tetragonal CaRhAl4Si2 (space group P4/mmm), on the lattice of SrRhAl4Si2; MS2; DOS near E_F (about ±0.2 eV): 0.214 states/eV per atom
orthorhombic Ta2AlCo5 (space group C222), -1.2% uniaxial strain along [100]; r2SCAN meta-GGA; DOS near E_F (about ±0.2 eV): 0.581 states/eV per atom; spin polarization near E_F: -42.21 %; maximum site-projected spin moment: 1.499 μB; elastic strain energy: 1.464 meV/atom; uniaxial stress (+ tensile, − compressive): -3.265 GPa